First-principles data

## Co4RhGa8 (P4/mmm), (110) surface
r2SCAN meta-GGA results
surface energy: 1.3 J/m²

## NaIn3 (C2/m), (001) surface
r2SCAN meta-GGA results
surface energy: 0.4 J/m²

## Al2W3N6 (#193), (0001) surface plane
r2SCAN meta-GGA results
surface energy: 2.4 J/m²

## V12Cu3Ga4AlN4 (#146), (12-32) surface plane
r2SCAN meta-GGA results
surface energy: 2.6 J/m²

## Ba2SrTi2S6 (I4/mmm), (001) surface
r2SCAN meta-GGA results
surface energy: 0.3 J/m²

## Hf3TiN (#12), (20-1) surface plane
r2SCAN meta-GGA results
surface energy: 2.0 J/m²

## CaPbSnGeTe4 (#47), (010) surface plane
r2SCAN+rVV10 results
surface energy: 0.4 J/m²

## Lu2Fe9Ga (#187), (21-30) surface plane
r2SCAN meta-GGA results
surface energy: 2.0 J/m²